Computed values

- Ge₂O₃Br₂ (space group R3̄): r²SCAN+D4 formation energy from the elements -1.30 eV/atom
- Cu2B2S3 (space group C2/m): GGA-PBE formation energy from the elements -0.27 eV/atom
- RuCdSn₄ (space group I4/mcm): r²SCAN formation energy from the elements -0.04 eV/atom
- Ni5O8 (space group C2/m): r²SCAN+U formation energy from the elements -0.88 eV/atom
- Ni₄RhTe₄ (space group Fm3̄m): GGA-PBEsol formation energy from the elements -0.16 eV/atom
- ordered Hf₀.₅Ti₀.₅F₃ (space group Fm3̄m): r²SCAN formation energy from the elements -3.72 eV/atom
- LaCd₃As₃ (space group P6₃/mmc): r²SCAN formation energy from the elements -0.69 eV/atom
- Tm₃Mg₄Ag₂ (space group P6̄2m): GGA-PBE formation energy from the elements -0.17 eV/atom
- Ba₂ZnSb₂ (space group Ibam): r²SCAN+rVV10 formation energy from the elements -1.07 eV/atom
- Rb₂AuI₇ (space group I4/mmm): r²SCAN+rVV10 formation energy from the elements -0.69 eV/atom
- NbO (space group P-6m2): GGA-PBE formation energy from the elements -1.43 eV/atom [measured: NbO (defect NaCl type, Pm-3m): formation enthalpy = -2.1 eV/atom]
- tetragonal scheelite BiVO₄: GGA-PBE formation energy from the elements -1.96 eV/atom
- CsGaI₄ (space group Pnma): HSEsol formation energy from the elements -1.01 eV/atom
- Na₃AuS₂ (space group R3̄c): r²SCAN+rVV10 formation energy from the elements -1.04 eV/atom
- Y₂Pt₃Si (space group P2₁): r²SCAN formation energy from the elements -1.26 eV/atom
- MgAuIn (space group R-3m): r²SCAN formation energy from the elements -0.44 eV/atom